Computed values

ordered Cs0.5Na2.5Sb (Immm)
functional: HSE06
calculated band gap: 0.65 eV

NaLiFe2Si4O12 (C2)
functional: r2SCAN+U
quadrupole coupling size (Li): 0.067 MHz
highest NQR line (Li): 0.034 MHz

Mg2Rh4Pt2B (I4/mmm)
functional: r2SCAN
colour CIELAB (L*): 82
colour CIELAB (a*): 1
colour CIELAB (b*): 1
colour CIELAB (C*): 1

Nb2Cr3Ir (P63/mmc)
functional: r2SCAN
nearest neighbours (Cr–Cr): 2.35 Å
nearest neighbours (Cr–Ir): 2.56 Å
nearest neighbours (Nb–Cr): 2.90 Å

Ti3V2Ga3 (Immm)
functional: r2SCAN
resistivity times mean free path along worst axis: 69.6 ×10⁻¹⁶ Ω m²

K2Er2HfSe6 (C2/m)
functional: HSE06
remark: 4f levels left out
calculated band gap: 2.30 eV

Sc6NiRu (I4/mmm), Ru-99 Mossbauer data
functional: r2SCAN
isomer shift against Ru metal (Ru): 0.11 mm/s
quadrupole coupling (Ru): -0.17 mm/s
field gradient Vzz (Ru): -2.20 ×10²¹ V/m²
field gradient's asymmetry (Ru): 0.00

ScNi2Si3 (I4/mmm)
functional: r2SCAN
states at the Fermi level: 0.37 per eV per atom

Ni6GaGe (P4/mmm)
functional: r2SCAN
mean Bader charge (Ni): -0.11 e
mean Bader charge (Ga): 0.46 e
mean Bader charge (Ge): 0.22 e

Sr2Mg2Au (C2/c)
functional: r2SCAN
energy of formation: -0.34 eV/atom

YbYV2O8 (I-4m2)
functional: r2SCAN
field gradient Vzz (Y): 4.88 ×10²¹ V/m²
field gradient's asymmetry (Y): 0.01

GdPtF7 (P21/c)
functional: r2SCAN
shear modulus: 30.3 GPa
Young's modulus: 76.3 GPa
Poisson ratio: 0.26
density: 6.21 g/cm³
hydrostatic bulk modulus: 50.7 GPa
universal anisotropy index: 2.6

La2MgPd3Al4 (P-4m2)
functional: r2SCAN
unscreened plasma energy of free electrons: 4.02 eV
least unscreened plasma energy over polarisations: 2.48 eV
lowest plasmon: 12.89 eV
plasmonic quality −ε1/ε2 at 633 nm: 0.44
sunlight absorbed by an opaque piece: 36 %
daylight through a 10 nm film: 34 %

C32H30N4O4 (P-1)
functional: r2SCAN+rVV10 shifted to the HSE06 gap
refractive index at long wavelengths: 1.71
electronic permittivity: 2.91
refractive index at 589 nm: 1.74
birefringence at long wavelengths: 0.103
birefringence at 589 nm: 0.113
Abbe number: 30

Hf2Pd3Au (P4mm)
functional: r2SCAN
bulk modulus: 175 GPa

ordered Ca3Sb1.5As0.5 (P21/c)
functional: r2SCAN+rVV10
electrons per atom (filled shells, As 4p): 5.0
band centre from the valence band top (filled shells, As 4p): -1.50 eV